DFT results

At the SevenNet-0 (machine-learned potential) level, ScTiBiAlO6 (space group R3) shows a bulk modulus of 136 GPa.

According to PBEsol, a neutral zirconium-site vacancy (V_Zr) in HfZrO4 (space group P-4m2) (24-atom supercell at -0.75% equibiaxial strain parallel to (001), pure elements as reservoirs) (remark: doubtful: it includes the strain energy of another functional's geometry) has a defect formation energy of 16.37 eV.

According to HSE06@PBE, a neutral oxygen-site vacancy (V_O) (next to 6 Mg) in Mg2ZnO3 (space group P-3m1) (simulation box of 24 atoms) has a calculated widest gap near the Fermi level of 2.081 eV and a calculated gap between filled and empty levels of 1.944 eV.

At the revPBE level, a neutral zinc-site vacancy (V_Zn) (site 4 of 7) in MgZn7O8 (space group P3m1) (pure-element reservoirs, 48-atom supercell) (remark: doubtful: it includes the strain energy of another functional's geometry) shows a defect formation energy of 5.71 eV.